Computed values

compound; case; theory; remark; ΔEB(Ni 2p3/2) relative to the substrate line [eV]
clean NiSi(010) (Pnma setting, b the shortest axis); "surface Ni atom (bonded to 5 Si, and to N of the adsorbate; 1.7 Å below the adsorbate-free surface's top heavy atom) beside reacted NO (split into N (on Ni and Si) and O (on Si)), coverage 0.89 per nm²"; PBEsol ΔSCF on r²SCAN+rVV10 geometries; "its lab check passed, but had no case like this; the thin slab distorts; the surface is metastable, as it has a lower form; other products may be lower"; -0.46